formula & symmetry & system & method & remark & result \\
\hline
baddeleyite (zirconium dioxide) & - & Sc$_{\mathrm{Zr}}$-N$_{\mathrm{O}}$ associate, lowest formation energy configuration for each q & HSE06 & the spin is unsure; not checked against measurements & lowest diagonal component of the elastic dipole tensor in its principal axes, for charge state +2 and a Fermi level at the valence band edge (positive if it swells the crystal) -3.7 eV; middle eigenvalue of the elastic dipole tensor, charge state +2, E$_F$ at the valence band maximum (positive for lattice expansion) 0.7 eV; maximum eigenvalue of the elastic dipole tensor P$_{ij}$ for q = +2 and E$_F$ = E$_{VBM}$ (positive = expansive) 9.3 eV \\
m-hafnia & - & La$_{\mathrm{Hf}}$-F$_{\mathrm{O}}$ associate, lowest formation energy configuration for each q & DD-r²SCAN & not checked against measurements & P$_{min}$ (q = 0), lowest principal value of the elastic dipole tensor P$_{ij}$ (P > 0 for expansion) 14.1 eV; median of the three elastic dipole tensor eigenvalues for the defect with charge 0 (positive when the crystal tends to expand) 22.5 eV; largest principal value of the elastic dipole tensor in charge state 0 (positive for lattice expansion) 23.8 eV \\
alpha-quartz silicon dioxide & #154 & Hf$_{\mathrm{Si}}$-F$_{\mathrm{O}}$ associate, lowest formation energy configuration for each q & DD-r²SCAN & not checked against measurements & lowest diagonal component of the elastic dipole tensor in its principal axes, for charge state -1 and a Fermi level at the valence band edge (positive if it swells the crystal) 2.0 eV; middle eigenvalue of the elastic dipole tensor, charge state -1, E$_F$ at the valence band maximum (positive for lattice expansion) 5.3 eV; maximum eigenvalue of the elastic dipole tensor P$_{ij}$ for q = -1 and E$_F$ = E$_{VBM}$ (positive = expansive) 14.0 eV \\
CuAu-I ordered InGaAs$_2$ & #115 & vanadium atom occupying a gallium lattice site, ordered alloy, ground-state structure in each charge state & r2SCAN & not checked against measurements & P$_{min}$ (q = 0), lowest principal value of the elastic dipole tensor P$_{ij}$ (P > 0 for expansion) -0.3 eV; median of the three elastic dipole tensor eigenvalues for the defect with charge 0 (positive when the crystal tends to expand) 0.7 eV; largest principal value of the elastic dipole tensor in charge state 0 (positive for lattice expansion) 0.7 eV \\
hexagonal germania & - & Al$_{\mathrm{Ge}}$-Al$_{\mathrm{Ge}}$ associate, lowest formation energy configuration for each q & DD-r²SCAN & the pair may not be bound; not checked against measurements & lowest diagonal component of the elastic dipole tensor in its principal axes, for charge state -2 and a Fermi level at the valence band edge (positive if it swells the crystal) -0.5 eV; middle eigenvalue of the elastic dipole tensor, charge state -2, E$_F$ at the valence band maximum (positive for lattice expansion) 0.7 eV; maximum eigenvalue of the elastic dipole tensor P$_{ij}$ for q = -2 and E$_F$ = E$_{VBM}$ (positive = expansive) 1.3 eV \\
cubic yttria & #206 & O$_{\mathrm{i}}$-Hf$_{\mathrm{Y}}$ associate, lowest formation energy configuration for each q & DD-r²SCAN & not checked against measurements & lowest diagonal component of the elastic dipole tensor in its principal axes, for charge state +1 and a Fermi level at the valence band edge (positive if it swells the crystal) -6.9 eV; middle eigenvalue of the elastic dipole tensor, charge state +1, E$_F$ at the valence band maximum (positive for lattice expansion) 0.7 eV; maximum eigenvalue of the elastic dipole tensor P$_{ij}$ for q = +1 and E$_F$ = E$_{VBM}$ (positive = expansive) 5.1 eV \\
wurtzite zinc(II) oxide & #186 & Sn$_{\mathrm{Zn}}$-Ag$_{\mathrm{Zn}}$ associate, lowest formation energy configuration for each q & HSE06 & not checked against measurements & lowest diagonal component of the elastic dipole tensor in its principal axes, for charge state +1 and a Fermi level at the valence band edge (positive if it swells the crystal) 11.8 eV; middle eigenvalue of the elastic dipole tensor, charge state +1, E$_F$ at the valence band maximum (positive for lattice expansion) 18.8 eV; maximum eigenvalue of the elastic dipole tensor P$_{ij}$ for q = +1 and E$_F$ = E$_{VBM}$ (positive = expansive) 19.7 eV \\
MgO & Fm-3m & Al on Mg's site next to Na on Mg's site, in its lowest form at each charge & DD-r²SCAN & not checked against measurements & P$_{min}$ (q = 0), lowest principal value of the elastic dipole tensor P$_{ij}$ (P > 0 for expansion) -0.8 eV; median of the three elastic dipole tensor eigenvalues for the defect with charge 0 (positive when the crystal tends to expand) 0.7 eV; largest principal value of the elastic dipole tensor in charge state 0 (positive for lattice expansion) 1.4 eV \\
alpha-Al2O3 & R-3c & Ca on Al's site next to Si on Al's site, in its lowest form at each charge & r2SCAN & not checked against measurements & P$_{min}$ (q = 0), lowest principal value of the elastic dipole tensor P$_{ij}$ (P > 0 for expansion) 9.1 eV; median of the three elastic dipole tensor eigenvalues for the defect with charge 0 (positive when the crystal tends to expand) 16.4 eV; largest principal value of the elastic dipole tensor in charge state 0 (positive for lattice expansion) 16.4 eV \\
cubic Sc2O3 & Ia-3 & N on O's site next to a vacancy of O, in its lowest form at each charge & HSE06 & not checked against measurements & lowest diagonal component of the elastic dipole tensor in its principal axes, for charge state -1 and a Fermi level at the valence band edge (positive if it swells the crystal) 2.9 eV; middle eigenvalue of the elastic dipole tensor, charge state -1, E$_F$ at the valence band maximum (positive for lattice expansion) 3.3 eV; maximum eigenvalue of the elastic dipole tensor P$_{ij}$ for q = -1 and E$_F$ = E$_{VBM}$ (positive = expansive) 5.0 eV \\
HZO (HfZrO$_4$) & #7 & Y$_{\mathrm{Hf}}$-Ta$_{\mathrm{Hf}}$ associate, ordered alloy, ground-state structure in each charge state & DD-r²SCAN & the supercell may bias an open shell's anisotropy; not checked against measurements & lowest diagonal component of the elastic dipole tensor in its principal axes, for charge state -1 and a Fermi level at the valence band edge (positive if it swells the crystal) 5.0 eV; middle eigenvalue of the elastic dipole tensor, charge state -1, E$_F$ at the valence band maximum (positive for lattice expansion) 7.7 eV; maximum eigenvalue of the elastic dipole tensor P$_{ij}$ for q = -1 and E$_F$ = E$_{VBM}$ (positive = expansive) 11.4 eV \\
beta-Ga2O3 & C2/m & Be on Ga's site next to Ca on Ga's site, in its lowest form at each charge & r2SCAN & the supercell may bias an open shell's anisotropy; not checked against measurements & lowest diagonal component of the elastic dipole tensor in its principal axes, for charge state -1 and a Fermi level at the valence band edge (positive if it swells the crystal) 1.7 eV; middle eigenvalue of the elastic dipole tensor, charge state -1, E$_F$ at the valence band maximum (positive for lattice expansion) 5.5 eV; maximum eigenvalue of the elastic dipole tensor P$_{ij}$ for q = -1 and E$_F$ = E$_{VBM}$ (positive = expansive) 7.3 eV \\
3C-silicon carbide & #216 & Al$_{\mathrm{Si}}$-Al$_{\mathrm{Si}}$ associate, lowest formation energy configuration for each q & r2SCAN & the pair may not be bound; not checked against measurements & lowest diagonal component of the elastic dipole tensor in its principal axes, for charge state -2 and a Fermi level at the valence band edge (positive if it swells the crystal) 10.3 eV; middle eigenvalue of the elastic dipole tensor, charge state -2, E$_F$ at the valence band maximum (positive for lattice expansion) 11.1 eV; maximum eigenvalue of the elastic dipole tensor P$_{ij}$ for q = -2 and E$_F$ = E$_{VBM}$ (positive = expansive) 11.4 eV \\
wurtzite gallium(III) nitride & - & Li$_{\mathrm{Ga}}$-Fe$_{\mathrm{Ga}}$ associate, lowest formation energy configuration for each q & r2SCAN & not checked against measurements & lowest diagonal component of the elastic dipole tensor in its principal axes, for charge state -1 and a Fermi level at the valence band edge (positive if it swells the crystal) -1.7 eV; middle eigenvalue of the elastic dipole tensor, charge state -1, E$_F$ at the valence band maximum (positive for lattice expansion) 1.6 eV; maximum eigenvalue of the elastic dipole tensor P$_{ij}$ for q = -1 and E$_F$ = E$_{VBM}$ (positive = expansive) 2.6 eV \\
diamond cubic Si & Fd-3m & C on Si's site next to Te on Si's site, in its lowest form at each charge & DD-r²SCAN & - & lowest diagonal component of the elastic dipole tensor in its principal axes, for charge state +1 and a Fermi level at the valence band edge (positive if it swells the crystal) -8.7 eV; middle eigenvalue of the elastic dipole tensor, charge state +1, E$_F$ at the valence band maximum (positive for lattice expansion) -8.7 eV; maximum eigenvalue of the elastic dipole tensor P$_{ij}$ for q = +1 and E$_F$ = E$_{VBM}$ (positive = expansive) 7.5 eV \\
wurtzite aluminum nitride & #186 & Li$_{\mathrm{Al}}$-Ca$_{\mathrm{Al}}$ associate, lowest formation energy configuration for each q & DD-r²SCAN & not checked against measurements & lowest diagonal component of the elastic dipole tensor in its principal axes, for charge state -2 and a Fermi level at the valence band edge (positive if it swells the crystal) 1.7 eV; middle eigenvalue of the elastic dipole tensor, charge state -2, E$_F$ at the valence band maximum (positive for lattice expansion) 32.2 eV; maximum eigenvalue of the elastic dipole tensor P$_{ij}$ for q = -2 and E$_F$ = E$_{VBM}$ (positive = expansive) 32.8 eV \\
HfSiO4 & I41/amd & Ti on Hf's site next to interstitial H, in its lowest form at each charge & HSE06 & the supercell may bias an open shell's anisotropy; not checked against measurements & P$_{min}$ (q = 0), lowest principal value of the elastic dipole tensor P$_{ij}$ (P > 0 for expansion) -2.0 eV; median of the three elastic dipole tensor eigenvalues for the defect with charge 0 (positive when the crystal tends to expand) 0.0 eV; largest principal value of the elastic dipole tensor in charge state 0 (positive for lattice expansion) 3.5 eV \\
cubic gallium(III) arsenide & - & Zn$_{\mathrm{i}}$, at the energy minimum of the migration path & HSE06 & a rival form or path lies close; the same calculation in r2SCAN missed its lab check & P$_{min}$ (q = 0), lowest principal value of the elastic dipole tensor P$_{ij}$ (P > 0 for expansion) 7.9 eV; median of the three elastic dipole tensor eigenvalues for the defect with charge 0 (positive when the crystal tends to expand) 7.9 eV; largest principal value of the elastic dipole tensor in charge state 0 (positive for lattice expansion) 9.1 eV \\
zinc-blende indium(III) phosphide & #216 & Os$_{\mathrm{In}}$, lowest formation energy configuration for each q & r2SCAN & - & P$_{min}$ (q = 0), lowest principal value of the elastic dipole tensor P$_{ij}$ (P > 0 for expansion) -8.7 eV; median of the three elastic dipole tensor eigenvalues for the defect with charge 0 (positive when the crystal tends to expand) -8.4 eV; largest principal value of the elastic dipole tensor in charge state 0 (positive for lattice expansion) -3.5 eV \\